With DFT (r2SCAN), we obtain for monoclinic InGaS3 in C2/m ((001) biaxial strain, ε = +0.5%) an a of 16.55 Å, a b-axis length of 3.792 Å, a c of 7.170 Å, a density ρ of 4.237 g cm⁻³, a mean nearest-neighbor separation of 2.341 Å and a minimum first-shell distance around In of 2.557 Å.
With DFT (PBE), we obtain for trigonal Al2NP in P3m1 (-2.4% strain applied along the [1-100] axis) a mean transverse normal strain of 0.659 %.
With DFT (PBE), we obtain for ReTe2 in Pa-3 (-0.8% biaxial strain in the (110) plane) a DOS near E_F (about ±0.4 eV) of 0.930 states/eV per atom, a DOS spin polarization near E_F of -31.08 %, a max. atomic spin moment m_s of 0.492 Bohr magnetons, a strain energy E_s of 2.095 meV/atom and an average in-plane stress (tensile positive) of -1.746 GPa.
Calculations on trigonal FePtNi4 in P3m1 ((0001) biaxial strain, ε = +0.5%) with DFT (PBEsol) yield a V/N of 11.6 Å^3/atom.
Calculations on tetragonal Li2TaNbO6 in P4/m (under 8 GPa) with GW (G0W0 from PBE) yield a computed smallest valence-to-conduction band gap at the same k-point of 3.398 eV.
With GLLB-SC, we obtain for rhombohedral GaScO3 in R-3 a computed E_g of 7.41 eV.
With DFT (r2SCAN), we obtain for NaBiZr2O6 in R3 (+1% biaxial strain in the (10-10) plane) (remark: without LO-TO splitting) a highest phonon wavenumber at q = 0 (without LO–TO splitting) of 768 1/cm.
Calculations on a sheet of SnPtS2Se2 (+2.4% in-plane biaxial strain) with rSCAN (remark: doubtful) yield a CBM effective mass of 0.54 m_e.